DFT results

| Compound | Space group | System | Theory | Remark | Result |
|---|---|---|---|---|---|
| clean Mo(110) surface | - | loss peak (mostly the antisymmetric deformation of CH3 bonded to N) in the infrared difference spectrum (after less before, reacting groups only, field normal to the surface, 20 cm-1 line width) of the step NMe2* + H* → HNMe2 (earlier: HNMe2 dissociates at a bond to H), simulation cell of 1.1 nm² | r²SCAN+rVV10 | not checked against measurements; the product may have lower forms | magnitude of the negative IR difference peak per cell, as the intensity of one line of equal height 8.1 km/mol |
| cobalt disilicide | Fm-3m, no. 225 | one added atom of antimony, having replaced one Co by kick-out, that Co pushed off its site | DFT (r2SCAN) | - | QTAIM atomic charge q(Sb) -0.47 e; Sb magnetic moment 0 Bohr magnetons; relaxation volume ΔV_rel 24.2 Å3; minimum Sb-Co distance 2.50 Å; minimum Sb-Si distance 2.59 Å |
| amorphous Ga-Zn-O with Ga:Zn = 1:1 | - | O atom (neighbours Ga at 1.79 Å (which has 4 O), Zn at 1.92 Å (4 O), Zn at 2.05 Å (5 O); 2.67 Å from the defect) at interstitial H (charge -1; as H on metal; nearest metals Ga at 1.6 Å, Zn at 1.7 Å, Zn at 2.7 Å, Ga at 2.7 Å and Ga at 3.2 Å) | HSE06 ΔSCF on r²SCAN geometries | not checked against measurements; a learned potential made the glass; usually not the lowest form at this charge; includes a lasting rearrangement of the glass; without the cell's charged background, about 0.2 eV higher per unit of positive charge | core-electron binding energy shift ΔCEBE of O 1s from the O mean in the defect-free film -0.75 eV |
| bare monoclinic HfO2(001) | - | Si atom (bonded to 4 O, and to O of the surface) of intact adsorbed Si(OEt)4, coverage 0.95 per nm² | HSE06 ΔSCF on r²SCAN+rVV10 geometries | not checked against measurements; the surface is metastable, as it has a lower form; partly dissociated, with a bond stretched by over 18%; at best metastable, as a reacted form is lower | core-level Si 2p3/2 binding-energy shift (relative to Si bonded to 4 O in gaseous Si(OEt)4) 0.61 eV |
| boron nitride | F-43m, no. 216 | Si substituting for B paired with Be substituting for B, in the q = 0 charge state | DFT (r2SCAN) | such values missed their lab check | initial-state N 1s core-level binding energy shift relative to the pristine crystal for an atom 1.0 Å from the defect center -0.68 eV; nitrogen 1s initial-state chemical shift in binding energy, referenced to the perfect lattice and averaged over the 2 atoms in the lower-valued of 2 distinct sets lying 2.1 Å from the centre of the defect -1.06 eV; initial-state N 1s core-level binding energy shift relative to the pristine crystal, averaged over 2 atoms at 2.1 Å from the defect center (higher value of 2 inequivalent site types at that distance) 0.36 eV; initial-state N 1s core-level binding energy shift relative to the pristine crystal for an atom 2.8 Å from the defect center -1.26 eV; initial-state N 1s core-level binding energy shift relative to the pristine crystal for an atom 2.9 Å from the defect center 0.38 eV |
| (Ba, Ta) co-doped monoclinic ZrO2 (P21/c) with 6.25% Ba and 12.5% Ta on the cation sites | - | stress-free, Zr26Ta4Ba2O64 SQS supercell, one configuration | hybrid DFT (HSE06) | the monoclinic phase is strongly distorted | orientationally averaged static dielectric constant, clamped cell 22.2; lowest principal low-frequency permittivity at constant strain, electronic plus ionic 17.7; median principal value of the static relative permittivity tensor, constant strain 23.3; largest eigenvalue of the static dielectric tensor at fixed strain 25.7 |
| reaction AlCl3* → AlCl2* + Cl* on Al-terminated γ-TiAl(110) precovered with 6.6 I per nm² | - | A = 1.37 nm² | harmonic transition-state theory on rev-vdW-DF2 | this method missed its lab check on clean surfaces' barriers; the barrier may be far too high, as the path may not begin at the reactant's lowest pose; the surface itself rearranges; may include a further rebuilding of the surface; any barrier to entering the layer is left out; may be too fast, as any rise to the separated fragments isn't counted | common logarithm of the reaction probability per surface collision from the gas phase at 300 °C, layer blocking not included -5.6 |
| amorphous In-Ga-O with In:Ga = 1:2 | - | Ga atom (bonded to 5 O; 2.54 Å from the defect) at an O vacancy (charge +2; the missing O was bonded to 2 In and 1 Ga; nearest metals Ga at 2.2 Å, In at 2.5 Å, Ga at 2.5 Å, In at 2.9 Å and In at 3.5 Å) | LAK on r²SCAN geometries | such values missed their lab check; a learned potential made the glass | gallium-71 quadrupolar coupling C_Q -21.0 MHz |